1. Pb5Mg2O12 (space group C2/m), (100) surface: r2SCAN+rVV10 surface energy σ 0.49 J/m2
2. Sc2Pt2Hg (space group #59): r2SCAN+rVV10 theoretical band gap E_g 0.00 eV
3. Th2N2Te (space group #164): r2SCAN+rVV10 theoretical band gap E_g 1.01 eV
4. SrPt2 (space group Fd-3m), (111) surface: r2SCAN meta-GGA surface energy σ 1.16 J/m2